DFT results

| formula | case | theory | remark | result |
|---|---|---|---|---|
| CdI2-type HfS2 | Ru dopant on a Hf site (Ru_Hf) | DD-RSH-CAM | - | r_min(Ru–S), charge state q = -2 2.46 Å; distance of the Ru atom from the lattice site, charge -2 0.11 Å |
| amorphous phase of InGaZnO4 (3 K/ps quench) | In atom (bonded to 5 O and 1 H; to 5 O without the defect; 2.44 Å from the defect) at an O vacancy holding one H (charge -1; as H on metal; the missing O was bonded to 1 In, 1 Ga and 2 Zn; nearest metals Ga at 1.7 Å, Zn at 1.9 Å, In at 2.4 Å, Zn at 2.5 Å and Ga at 3.5 Å) | DFT (r2SCAN) | not checked against measurements; a learned potential made the glass; it may ionize in a larger cell; metals trap two of the electrons, and in HSE06 such forms are almost never as stable as charge +1; without the cell's charged background, about 0.2 eV higher per unit of positive charge; with the core hole its sign may differ | initial-state ΔBE(In 1s) vs. the In mean in the defect-free film 0.49 eV; initial-state chemical shift of the In 1s XPS binding energy from the same atom's defect-free value -0.02 eV |
| stepped Rh(211) with one Rh atom at a depth of 4.5 Å replaced by Zn | - | rev-vdW-DF2 | - | height of Zn relative to the top atomic plane of the clean surface -4.55 Å; off-centre displacement of the zinc atom 0.01 Å; shortest Zn–Rh distance 2.68 Å; Bader net atomic charge Q(Zn) 0.45 e; maximal displacement magnitude among host atoms 0.02 Å |
| tmeda adsorbed on Co(0001) | tmeda: tetramethylethylenediamine | r²SCAN+rVV10//rev-vdW-DF2 | the same calculation in rev-vdW-DF2 missed its lab check | chemisorption or physisorption energy (negative if bound) -1.78 eV; energy of formation from CH4(g), NH3(g) and H2(g) 4.70 eV |